Calculated properties

Formula  System  Functional  Remark  Result
amorphous Al$_2$O$_3$ on an amorphous InGaZnO$_4$ substrate  Zn atom (bonded to 4 O at 1.96 to 2.07 Å; 2.4 Å from the defect's centre; 6.9 Å into the amorphous InGaZnO4 from the interface) at an O vacancy with added F (charge +1; 6.0 Å into the amorphous InGaZnO4 from the interface) in a stack  r2SCAN ΔSCF on HSE06 geometries  atoms' shifts narrowly missed their lab check; one small model of the interface; includes a wider rearrangement of the stack  E$_B$ − ⟨E$_B$⟩ for Zn 2p (average taken inside the amorphous InGaZnO$_4$ without the defect) -0.19 eV
amorphous Al$_2$O$_3$ on an amorphous InGaZn$_4$O$_7$ substrate  Zn atom (bonded to 3 O at 1.97 to 2.16 Å and 1 Zn at 2.81 Å; 1.8 Å from the defect's centre; 2.9 Å into the amorphous InGaZn4O7 from the interface) at an O vacancy (charge 0; 2.2 Å into the amorphous InGaZn4O7 from the interface) in a stack  PBEsol ΔSCF on HSE06 geometries  atoms' shifts narrowly missed their lab check; one small model of the interface  E$_B$ − ⟨E$_B$⟩ for Zn 2p (average taken inside the amorphous InGaZn$_4$O$_7$ without the defect) 0.53 eV; initial-state (IS) core-level shift ΔE$_{IS}$ of Zn 2p, with the mean binding energy inside the defect-free amorphous InGaZn$_4$O$_7$ taken as zero 0.92 eV; total minus initial-state Zn 2p BE shift, both measured from the mean line inside the amorphous InGaZn$_4$O$_7$ with the defect absent -0.39 eV
amorphous HfO$_2$ on an amorphous In$_3$GaZn$_2$O$_8$ substrate  Zn atom (bonded to 4 O at 1.90 to 2.12 Å; 4.0 Å from the defect's centre; 2.1 Å into the amorphous In3GaZn2O8 from the interface) at an O vacancy with added 2 H (charge +4; 0.7 Å into the amorphous HfO2 from the interface) in a stack  r2SCAN ΔSCF on HSE06 geometries  atoms' shifts narrowly missed their lab check; one small model of the interface; includes a wider rearrangement of the stack; the passivant doesn't stay bonded at the defect  Zn 2p BE shift vs. the same atom without the defect 0.80 eV
amorphous indium gallium zinc oxide with an atomic ratio of In:Ga:Zn = 3:1:2  Zn atom (neighbours O at 2.00, 2.06, 2.08, 2.15 and 2.15 Å; nearest metal Zn at 3.04 Å; 2.56 Å from the defect) at interstitial H (charge +1; as a hydroxyl; nearest metals In at 2.4 Å, In at 2.4 Å, Ga at 2.4 Å, Zn at 2.6 Å and Zn at 3.2 Å)  r2SCAN ΔSCF  not checked against measurements; a learned potential made the glass; without the cell's charged background, about 0.2 eV higher per unit of positive charge  E$_B$(Zn 2p) − ⟨E$_B$(Zn 2p, defect-free film)⟩ 0.21 eV